crystal; space group; system; functional; remark; result
intermetallic LaMg; Pm-3m; at the lattice parameters of LaZn; WC; -; "density of states within about 0.2 eV of the Fermi level 0.847 states/eV per atom; mean Fermi velocity 4.711 10⁵ m/s"
SrAl2; Fd-3m; on the lattice of LaAl2; PBEsol; -; density of states within about 0.2 eV of the Fermi level 0.474 states/eV per atom
intermetallic MoAg2; Immm; at the lattice parameters of MoPt2; BLYP; -; "density of states within about 0.2 eV of the Fermi level 1.067 states/eV per atom; mean Fermi velocity 3.012 10⁵ m/s; spin polarisation near the Fermi level 8.58 %; largest spin moment on one atom 0.424 μB"
B2 RuHf; Pm-3m; -; PBEsol; -; "density of states within about 0.2 eV of the Fermi level 0.224 states/eV per atom; mean Fermi velocity 6.739 10⁵ m/s; shear modulus (Hill average) 104.4 GPa; Young's modulus (Hill average) 269.8 GPa; elastic constant C11 406.1 GPa; elastic constant C12 121.8 GPa"
intermetallic TaWTiRu; F-43m; -; AM05; -; "density of states within about 0.2 eV of the Fermi level 0.539 states/eV per atom; mean Fermi velocity 4.753 10⁵ m/s"
intermetallic CuAl3; I4/mmm; -; LDA; -; "density of states within about 0.2 eV of the Fermi level 0.338 states/eV per atom; mean Fermi velocity 12.42 10⁵ m/s"
titanium antimonide (TiSb2); I4/mcm; (001) biaxial strain, ε∥ = +1.5%, ε⊥ = 0; WC; doubtful; density of states within about 0.2 eV of the Fermi level 0.290 states/eV per atom
intermetallic Nb3In; Pm-3n; -; SCAN; -; density of states within about 0.2 eV of the Fermi level 1.440 states/eV per atom
Os; P63/mmc; -; AM05; -; "density of states within about 0.2 eV of the Fermi level 0.571 states/eV per atom; mean Fermi velocity 7.982 10⁵ m/s"
hcp Hf; P6_3/mmc; (0001) in-plane biaxial strain of -2%; AM05; -; "density of states within about 0.2 eV of the Fermi level 0.819 states/eV per atom; mean Fermi velocity 3.774 10⁵ m/s; energy relative to the unstrained cell 12.62 meV/atom; mean in-plane stress, positive in tension -4.630 GPa"
intermetallic CdAuSn; P6_3/mmc; -; r2SCAN+rVV10; doubtful; density of states within about 0.2 eV of the Fermi level 0.337 states/eV per atom
nickel silicide (Ni3Si); Pm-3m; -; PBEsol; doubtful; density of states within about 0.2 eV of the Fermi level 0.453 states/eV per atom
AgCd; Pm-3m; -; SCAN; -; "density of states within about 0.2 eV of the Fermi level 0.242 states/eV per atom; mean Fermi velocity 15.14 10⁵ m/s"
titanium tantalum carbide (TiTaC2); P4/mmm; at the lattice parameters of ZrTaC2; PBE; -; "density of states within about 0.2 eV of the Fermi level 0.341 states/eV per atom; mean Fermi velocity 6.208 10⁵ m/s"
hafnium tungsten ruthenium carbide (HfWRuC); P-6m2; -; PBE; -; density of states within about 0.2 eV of the Fermi level 0.489 states/eV per atom
rock-salt LaAs; -; -; PBEsol; doubtful; density of states within about 0.2 eV of the Fermi level 0.111 states/eV per atom
HfWTiC3; P3m1; on the lattice of HfWVC3; r2SCAN; -; density of states within about 0.2 eV of the Fermi level 0.226 states/eV per atom
purple plague (Al2Au); -; P = 7.5 GPa; r2SCAN; -; "density of states within about 0.2 eV of the Fermi level 0.285 states/eV per atom; mean Fermi velocity 11.26 10⁵ m/s; Drude plasma energy (mean over directions) 7.824 eV; resistivity times mean free path, ρλ (mean over directions) 9.913 10⁻¹⁶ Ω m²"
fluorite-type PtGa2; Fm-3m; -; PBEsol; -; "density of states within about 0.2 eV of the Fermi level 0.381 states/eV per atom; mean Fermi velocity 10.59 10⁵ m/s; Drude plasma energy (mean over directions) 8.250 eV; resistivity times mean free path, ρλ (mean over directions) 8.098 10⁻¹⁶ Ω m²"
intermetallic Pd2AuCuSn; P3m1; -; r2SCAN; -; "density of states within about 0.2 eV of the Fermi level 0.418 states/eV per atom; Drude plasma energy (mean over directions) 6.300 eV; Drude plasma energy (in the basal plane) 6.668 eV; Drude plasma energy (along c) 5.489 eV; resistivity times mean free path, ρλ (mean over directions) 10.37 10⁻¹⁶ Ω m²; resistivity times mean free path, ρλ (in the basal plane) 9.736 10⁻¹⁶ Ω m²"
Sc2BGe2; I4/mmm; -; r2SCAN; -; density of states within about 0.2 eV of the Fermi level 0.483 states/eV per atom
β-brass (ZnCu); Pm-3m; -; PBEsol; -; "density of states within about 0.2 eV of the Fermi level 0.245 states/eV per atom; mean Fermi velocity 13.48 10⁵ m/s; Drude plasma energy (mean over directions) 9.743 eV; resistivity times mean free path, ρλ (mean over directions) 7.021 10⁻¹⁶ Ω m²"
lanthanum aluminum germanide (LaAlGe); I4_1md; -; PBEsol; doubtful; density of states within about 0.2 eV of the Fermi level 0.188 states/eV per atom
hafnium vanadium niobium nitride (HfVNbN3); I4mm; at the lattice parameters of HfTiNbN3; PBEsol; -; density of states within about 0.2 eV of the Fermi level 0.556 states/eV per atom
intermetallic AuCuAl2; P3m1; -; optB88-vdW; doubtful; density of states within about 0.2 eV of the Fermi level 0.291 states/eV per atom
VTi2CN2; P3m1; -; PBE; -; density of states within about 0.2 eV of the Fermi level 0.444 states/eV per atom
AlB2-type LuB2; P6/mmm; -; LDA; -; "density of states within about 0.2 eV of the Fermi level 0.288 states/eV per atom; mean Fermi velocity 6.888 10⁵ m/s; shear modulus (Hill average) 193.9 GPa; Young's modulus (Hill average) 439.8 GPa; elastic constant C11 474.9 GPa; elastic constant C12 54.09 GPa"
intermetallic TiAgNiAl; P4mm; at the lattice parameters of TiRuNiAl; WC; -; "density of states within about 0.2 eV of the Fermi level 0.648 states/eV per atom; mean Fermi velocity 3.207 10⁵ m/s"
yttrium carbide (Y2C); R-3m; P = 6 GPa; PBEsol; -; "density of states within about 0.2 eV of the Fermi level 0.919 states/eV per atom; mean Fermi velocity 2.366 10⁵ m/s; Drude plasma energy (mean over directions) 2.863 eV; Drude plasma energy (in the basal plane) 3.135 eV; Drude plasma energy (along c) 2.223 eV; resistivity times mean free path, ρλ (mean over directions) 15.98 10⁻¹⁶ Ω m²"
Mg2La; Fd-3m; -; PBEsol; -; "density of states within about 0.2 eV of the Fermi level 0.930 states/eV per atom; Drude plasma energy (mean over directions) 3.534 eV; resistivity times mean free path, ρλ (mean over directions) 15.29 10⁻¹⁶ Ω m²"
vanadium niobium carbide (VNbC); P3m1; at the lattice parameters of TaNbC; LDA; -; density of states within about 0.2 eV of the Fermi level 0.711 states/eV per atom
antiperovskite La3InN; Pm-3m; -; PBEsol; -; "density of states within about 0.2 eV of the Fermi level 0.521 states/eV per atom; shear modulus (Hill average) 45.29 GPa; Young's modulus (Hill average) 112.3 GPa; elastic constant C11 142.4 GPa; elastic constant C12 36.83 GPa; elastic constant C44 40.88 GPa"